DFT results

r²SCAN predicts that In5GaAsPSb4 in Cm (remark: without LO-TO splitting) has an ω_max(Γ) of 294 1/cm.

GGA-PBEsol predicts that fluorite-type cobalt disilicide in Fm-3m (remark: without LO-TO splitting) has an ω_max(Γ) of 343 1/cm.

GGA-PBEsol gives Ba2WO5 in Pnma (+1% uniaxial strain along [001]) (remark: without LO-TO splitting) an ω_max(Γ) of 828 1/cm.

r²SCAN predicts that open-framework silicon (Si24) (uniaxial strain ∥ [010]: +1.6%) (remark: without LO-TO splitting) has an ω_max(Γ) of 524 1/cm. Experiment gives unstrained Si (diamond, Fd-3m) a highest zone-centre phonon of 520.2 cm⁻¹ (single crystal, 298 K, Raman scattering).

r²SCAN predicts that L12 TiRh3 (remark: without LO-TO splitting) has an ω_max(Γ) of 220 1/cm.

r²SCAN gives CdSnS2 in P4/mmm (remark: without LO-TO splitting) an ω_max(Γ) of 189 1/cm.

PET-OMat-S (machine-learned potential) predicts that ordered NiSn1.25Ge0.75 in P-43m (uniaxial strain ∥ [001]: +0.8%) (remark: without LO-TO splitting) has an ω_max(Γ) of 202 1/cm.

GGA-PBEsol predicts that Ga5Al2As4Sb3 in R3m (remark: without LO-TO splitting) has an ω_max(Γ) of 360 1/cm.